Calculated properties

DFT-PBEsol gives the band of the rock of CH2 bonded to C and N (mixed with the rock of CH3 bonded to C; one mode per cell) at the reacting site after the step (O)2Hf(NEtMe)2* + H2O → (O)2Hf(NEtMe)(OH)* + HNEtMe (earlier: Hf(NEtMe)4 binds at O-H and loses NEtMe as HNEtMe, then the grafted group loses NEtMe as HNEtMe to another O-H) on amorphous SiO2 slab bearing 4.1 OH per square nanometer of surface (in-plane cell area of 1.5 nm²) (remark: such values missed their lab check in r2SCAN+rVV10; one small patch, and a learned potential made the glass; the product may have lower forms) a harmonic frequency of 765 cm⁻¹. HISS gives an O interstitial near the Al2O3/Al0.25Ga0.75N(0001) interface (5.4 Å into the Al0.25Ga0.75N from interface 2, the N face, (000-1), of Al0.25Ga0.75N against Al2O3, bonded to 2 Al + 2 Ga at charge +2, bonded to 2 Al + 1 N at charge 0) (remark: one site in one model; a metastable level in HSE06; includes a wider rearrangement of the stack; the defect moves or rebonds away from this site; the same calculation in HSE06 missed its lab check) a thermodynamic charge-state transition energy (+2/+1) from the valence band top of Al0.25Ga0.75N of 1.88 eV and a thermodynamic charge-state transition energy (+1/0) from the valence band top of Al0.25Ga0.75N of 1.71 eV. DFT-r2SCAN gives Cu incorporated on the Ti sublattice in anatase (titanium dioxide) (total magnetic moment 2 μB for q = -1 and 1 μB for q = -2) (remark: the carrier changes its orbital on the way; from an extrapolated curve; such barriers missed their lab check, and real ones can be far lower) a classical activation energy for electron capture at charge -1, from the CC diagram of 0.01 eV. RPBE gives isolated Ti_ad on Cu(111) (biaxial tension, ε = 3%) (remark: not checked against measurements) a lowest-barrier direction's hop activation energy of 0.012 eV.